Calculations on radium at the francium position (RaFr) in FrScSe<sub>2</sub> [#194] (1 in 8) with HISS yield a calculated widest gap near the Fermi level of 2.441 eV and a calculated gap between filled and empty levels of 0.000 eV.
Calculations on cerium at the titanium position (CeTi) in Ruddlesden-Popper strontium orthotitanate (1 in 5) with GAM (remark: doubtful: it includes the strain energy of another functional's geometry) yield a substitution energy of 1.3 eV.
Calculations on a (100) slab of Cd<sub>5</sub>STe<sub>4</sub> [#44] (9.0 Å film) with r2SCAN yield an electron affinity of 3.8 eV.
Calculations on tellurium at the bromine position (TeBr) in Cs<sub>2</sub>SnBr<sub>2</sub>Cl<sub>4</sub> [#139] (1 in 8) with HSE06+SOC (remark: doubtful: a hybrid seldom loses a moment, so this one has probably kept a false state from its start) yield a calculated widest gap near the Fermi level of 1.845 eV, a calculated gap between filled and empty levels of 1.845 eV, a net spin moment of the cell of 0.025 μB and a largest spin moment on one atom of 0.014 μB.
With r2SCAN+rVV10, we obtain for a neutral Ga vacancy (site 5 of 5) in InGa5PSb5 [P3m1] (36-atom cell) (remark: doubtful: the moment doesn't fit the electron count, so bands are partly filled on this k-mesh) a calculated gap between filled and empty levels of 0.000 eV.
With r2SCAN, we obtain for Sc<sub>2</sub>IrAg [#225] a density of states within about 0.2 eV of the Fermi level of 0.539 states/eV per atom and a mean Fermi velocity of 5.176 10⁵ m/s.
With PET-OMat-S (machine-learned potential), we obtain for a (001) slab of Pt<sub>4</sub>NiCu<sub>4</sub> [#139] (7.3 Å film) a surface energy of 1.8 J/m².
With r2SCAN, we obtain for barium at the potassium position (BaK) (next to 6 Cl) in K<sub>5</sub>AuCl<sub>4</sub> [#12] (1 in 25) (remark: doubtful) a net spin moment of the cell of 0.498 μB and a largest spin moment on one atom of 0.018 μB.
Calculations on a (10-10) slab of Au<sub>5</sub>CuSn<sub>6</sub> [#162] (6.4 Å film) with r2SCAN yield a work function of 4.5 eV.
Calculations on a neutral Au vacancy (site 2 of 3) in Au5Cu3 [Cmmm] (32-atom cell, Au-rich) with r2SCAN+D4 yield a formation energy of 1.0 eV.
Calculations on HfTiPt<sub>3</sub> [#63] with SCAN yield a density of states within about 0.4 eV of the Fermi level of 0.524 states/eV per atom.
With PBEsol, we obtain for a (100) slab of BZrN<sub>2</sub>Cl [#119] (5.9 Å film) a calculated band gap of 1.8 eV.
With PBEsol, we obtain for TiNb<sub>3</sub>Mo<sub>2</sub>Al<sub>4</sub> [#1] a volume of 16 Å³ per atom.
Calculations on arsenic at the oxygen position (As<sub>O</sub>) (site 2 of 3) in Ruddlesden–Popper Sr<sub>3</sub>V<sub>2</sub>O<sub>7</sub> (1 in 28) with HSE06 (remark: doubtful: the cell isn't fully relaxed) yield a density of states within about 0.4 eV of the Fermi level of 0.000 states/eV per atom, a net spin moment of the cell of 7 μB and a largest spin moment on one atom of 0.836 μB.
With r2SCAN, we obtain for Ti3C2Si [P63/mmc] a density of states within about 0.4 eV of the Fermi level of 0.303 states/eV per atom.
With r2SCAN, we obtain for Pd<sub>4</sub>CuAgSn<sub>8</sub> [#12] (remark: doubtful: it includes the strain energy of another functional's geometry) an energy of mixing from Pd2AgSn4 and Pd2CuSn4 in the R-3m structure of 6.529 meV/atom.
Calculations on Nb<sub>4</sub>AlC<sub>3</sub> MAX phase with rev-vdW-DF2 yield a density of states within about 0.4 eV of the Fermi level of 0.308 states/eV per atom.
Calculations on beryllium at the lithium position (BeLi) (site 2 of 2) in hexagonal lithium peroxide (1 in 16) with MACE-MPA-0+D3(BJ) (machine-learned potential) yield a substitution energy of -1.2 eV.
With r2SCAN+SOC, we obtain for neutral antisite gallium on the indium sublattice (GaIn) in InGaAs<sub>2</sub> [#115] (32-atom cell, from the pure elements) a formation energy of -0.1 eV.
With r2SCAN, we obtain for barium at the strontium position (BaSr) in SrSi<sub>2</sub> (strontium disilicide) [#166] (1 in 8) a density of states within about 0.4 eV of the Fermi level of 0.166 states/eV per atom.
With r2SCAN, we obtain for Sc2CuAuGa2 [Pmc21] a mean distance from Au to its 10 nearest neighbours of 2.841 Å.
With rev-vdW-DF2, we obtain for CaSn<sub>2</sub>S<sub>3</sub> [#139] a calculated band gap of 0.3 eV.
With PBEsol, we obtain for a neutral carbon vacancy (VC) (site 4 of 6) in HfTi<sub>3</sub>Si<sub>2</sub>C<sub>6</sub> [#156] (48-atom cell, from the pure elements) a formation energy of 1.7 eV.
Calculations on a (110) slab of LuFeNO [#123] (6.9 Å film) with TM yield a magnetic moment of 1.0 μB per atom.
With r2SCAN, we obtain for a neutral lutetium self-interstitial (Lu<sub>i</sub>) in Lu<sub>4</sub>Rh<sub>7</sub>Ge<sub>6</sub> [#229] (34-atom cell) a density of states within about 0.4 eV of the Fermi level of 0.335 states/eV per atom.
Calculations on neutral antisite palladium on the zinc sublattice (PdZn) in NbPd<sub>5</sub>Zn [#123] (28-atom cell, from the pure elements) with PBEsol yield a formation energy of 2.3 eV.
With HSE06, we obtain for a (010) slab of Li<sub>2</sub>PbGeS<sub>3</sub>Se [#8] (13.8 Å film) a calculated smallest direct gap of 2.959 eV.
Calculations on a neutral Al vacancy (12-fold site) in CrCoAl5 [P4/mmm] (28-atom cell) with r2SCAN yield a density of states within about 0.4 eV of the Fermi level of 0.428 states/eV per atom, a spin polarisation near the Fermi level of 8.23 %, a net spin moment of the cell of 13.22 μB and a largest spin moment on one atom of 2.883 μB.
Calculations on CaAgF<sub>3</sub> [#161] with PBEsol yield a volume of 15 Å³ per atom.
Calculations on gold at the silver position (AuAg) (site 2 of 3) in Ca<sub>4</sub>MgAg<sub>3</sub> [#123] (1 in 12) with r2SCAN yield a density of states within about 0.4 eV of the Fermi level of 0.698 states/eV per atom.
Calculations on Na2ThF6 [P321] with PET-MAD-S 1.6+D3(BJ) (machine-learned potential) yield a volume of 13 Å³ per atom.
With r2SCAN+rVV10, we obtain for Co<sub>3</sub>LiGa<sub>2</sub> [#123] a density of states within about 0.4 eV of the Fermi level of 0.667 states/eV per atom, a spin polarisation near the Fermi level of -39.67 % and a largest spin moment on one atom of 1.453 μB.